Computed values

HSE gives Ru on Zn's site in MgZn3Se4 (space group P-43m) (an ordered alloy) a d_min(Ru–Se), q = -1 of 2.53 Å and a displacement of Ru from the lattice site in charge state -1 of 0.00 Å.